Computed values

Calculations on shear displacement by [0001] across the (10-10) plane in indium(III) phosphide (P63mc) (between atomic planes 2.41 Å apart) with PBEsol on r2SCAN geometries (remark: not checked against measurements; the true top may lie between two points) yield an unstable stacking-fault energy, relaxed only along the normal of 1355 mJ/m². Calculations on the point defect C_i in monoclinic hafnium dioxide (P21/c) (net spin 1 μB at charge -3 and 0 μB at charge -4, in a metastable form at charge -3) with r²SCAN (remark: one charge is never the lowest (negative U); the same atoms are lower as another defect; the host also self-traps holes; such barriers missed their lab check, and real ones can be far lower) yield a Marcus hole-capture barrier, q = -4 of 0.79 eV.